Computed values

Task: estimate the PBEsol result for PbGe₃Te₈ (P422, tetragonal) (remark: doubtful: the cell and its end members may not have kept one structure).
Answer: ΔE_mix vs. I4/mcm PbTe₂ and I4/mcm GeTe₂ 8.637 meV/atom